single Ru atom on free-standing monolayer 1H-WSe2 with a single W vacancy by r2SCAN+rVV10 (remark: this method missed its lab check; the saddle is unconfirmed) => energy relative to the free atom (at the transition state for passing through) -4.44 eV, energy relative to bulk Ru (at the transition state for passing through) 2.23 eV, energy relative to an adatom on the pristine sheet (at the transition state for passing through) -2.27 eV